Computed values

tetragonal U₂Co₂Al (P4/mbm), iron atom occupying a cobalt lattice site, 1/12 substitution by DFT-PBEsol → electronic density of states near the Fermi level (within about 0.4 eV) 1.931 states/eV per atom
orthorhombic Fe₁₄ZnGe (Cmmm), neutral vacancy on the iron sublattice (site 6 of 6), 32 atoms per supercell by DFT-PBEsol → electronic density of states near the Fermi level (within about 0.4 eV) 0.971 states/eV per atom, spin polarisation near the Fermi level 0.52 %, total spin moment ms of the cell 57.72 μB, max. atomic spin moment ms 2.399 μB
Ge₂Si₃C₅, isolated sheet by MVS → electronic density of states near the Fermi level (within about 0.4 eV) 0.101 states/eV per atom
orthorhombic VCr₅ (Cmmm), neutral vacancy on the chromium sublattice (next to 4 Cr and 4 V), 24 atoms per supercell by DFT-r2SCAN → electronic density of states near the Fermi level (within about 0.4 eV) 0.677 states/eV per atom